crystal & space group & theory & result \\
\hline
In3Al2F9 & R-3c & HSE06 & calculated band gap 4.7 eV \\
orthorhombic O15 Pb5 Ti2 Zr3 & Cmm2 & r2SCAN & mean Pb Bader volume 20.7 Å^3; mean Zr Bader volume 10.1 Å^3; mean Ti Bader volume 7.3 Å^3; mean O Bader volume 13.4 Å^3 \\
orthorhombic Co1 O6 Te1 W1 & P21212 & r²SCAN+U+rVV10 & electron effective mass along the a axis 0.82 mₑ; electron effective mass along [010] 1.4 mₑ \\
rhombohedral Bi2 Pd2 Pt1 & R-3m & r2SCAN & DOS at EF with SOC 0.46 per eV per atom \\
monoclinic Ag1 Bi1 Ca4 & C2/c & r2SCAN & DOS at EF with SOC 0.49 per eV per atom \\
C12H10Cu3N36O2 & P-1 & r²SCAN+rVV10 shifted to the HSE06 gap & direct optical absorption onset E_onset at 1 μm⁻¹ 3.25 eV; calculated onset–gap separation (E_onset − E_gap) 0.11 eV; direct optical absorption onset E_onset at 10 μm⁻¹ 5.54 eV; absorption coefficient at 589 nm from direct transitions 0.00 per μm; photovoltaic efficiency limit of a 0.5 μm film from direct optical transitions 2.1 % \\
La3PdAu2 & Cmmm & r2SCAN & DOS at EF with SOC 0.79 per eV per atom \\
tetragonal Hf3 Ru4 Zn1 & P4/mmm & r2SCAN & unscreened Drude plasma energy 5.00 eV; minimum Drude plasma frequency over polarization directions 4.94 eV; first (lowest) plasmon energy 12.86 eV; solar absorptivity of the opaque material 48 %; T_vis of a 10 nm film 21 %; hyperbolic window width 0.00 eV \\
tetragonal Al4 Cu3 Ni1 & P4/mmm & r2SCAN & imaginary part of the interband dielectric function at 0.5 eV 42; imaginary part of the interband dielectric function at 0.75 eV 24; imaginary part of the interband dielectric function at 1 eV 32; imaginary part of the interband dielectric function at 1.25 eV 39; imaginary part of the interband dielectric function at 1.5 eV 44; imaginary part of the interband dielectric function at 2 eV 31 \\
hexagonal Ga1 Si3 Zr5 & P63/mcm & r2SCAN & imaginary part of the interband dielectric function at 0.5 eV 53; imaginary part of the interband dielectric function at 0.75 eV 32; imaginary part of the interband dielectric function at 1 eV 25; imaginary part of the interband dielectric function at 1.25 eV 21; imaginary part of the interband dielectric function at 1.5 eV 20; imaginary part of the interband dielectric function at 2 eV 19 \\
CuP2Se & Pbca & r²SCAN+rVV10 & shortest P–P distance 2.21 Å; shortest Cu–P bond length 2.25 Å; shortest P–Se bond length 2.29 Å \\
monoclinic O12 Sb1 Se4 V1 & P21/c & r2SCAN & 4p-projected electron count per Se site in the occupied bands 2.0; band center ε_4p − E_VBM of occupied Se states -6.85 eV; 2p-projected electron count per O site in the occupied bands 4.7; band center ε_2p − E_VBM of occupied O states -4.75 eV \\